First-principles data

compound & system & functional & remark & final-state energy relative to the isolated neutral site and gas-phase NH3 [eV] \\
\hline
ordinary Al–O bond near the interface between the Al2O3 film and the As-terminated In0.5Ga0.5As(001) surface & 1.0 Å into the amorphous Al2O3 from interface 1, the upper As-terminated (001) face of In0.5Ga0.5As against Al2O3, total charge 0, reaction: Al-O + NH3 → Al-NH2 + H-O & RPBE & one path at one site in one model; the bonds that change differ from those named; an end point may not be fully relaxed; the products have a lower arrangement; not checked against measurements & 2.59 \\